Computed values

[rev-vdW-DF2] BaPdAgZn (space group R3m), (11-20) slab, film 9.0 angstroms in thickness: WF = 3.39 eV
[r²SCAN+SOC] MgScSe2 (space group R3m), substitutional S on the Se site (SSe) (site 1 of 2), on 1 of 14 sublattice sites: density of states within about 0.4 eV of the Fermi energy = 0.505 states/eV per atom